the reaction CH2CHCH2O* → CH2CHCHO* + H* on Ru(0001) by harmonic transition-state theory on r2SCAN+rVV10//rev-vdW-DF2 (remark: the same calculation in rev-vdW-DF2 missed its lab check on barriers) -> log10 of the forward rate coefficient in s⁻¹ at 200 °C 9.4, log10 of the forward rate coefficient in s⁻¹ at 300 °C 10.1, log10 of the forward rate coefficient in s⁻¹ at 400 °C 10.6, log10 of the reverse reaction rate per site in s⁻¹ at unit coverages and 300 °C 4.1
bond cleavage in cyclo[C(CC)CCHCHCHCH]* yielding cyclo[CCCHCHCHCH]* and C2* on the Mo(111) slab by harmonic transition-state theory on r2SCAN+rVV10//rev-vdW-DF2 (remark: the same calculation in rev-vdW-DF2 missed its lab check on barriers) -> log10 of the forward rate coefficient in s⁻¹ at 200 °C 5.1, log10 of the forward rate coefficient in s⁻¹ at 300 °C 6.5, log10 of the forward rate coefficient in s⁻¹ at 400 °C 7.5, log10 of the reverse reaction rate per site in s⁻¹ at unit coverages and 300 °C 0.2